DFT results

Task: estimate the HSE06 on r²SCAN geometries result for a Zn atom (neighbours O at 1.96, 1.97, 2.02 and 2.11 Å; nearest metal Zn at 2.99 Å; 4.05 Å from the defect) at an O vacancy (charge +1; the missing O was bonded to 1 In, 1 Ga and 1 Zn; nearest metals In at 1.8 Å, Zn at 2.0 Å, Ga at 2.8 Å, In at 3.6 Å and Zn at 4.0 Å) in amorphous InGaZnO4 of low density (4.75 g/cm³) (remark: a learned potential made the glass; this form is never the stable one in HSE06).
Answer: net s spin on the atom (in its PAW sphere) -0.001 electrons, net p spin on the atom (in its PAW sphere) -0.001 electrons and net d spin on the atom (in its PAW sphere) 0.000 electrons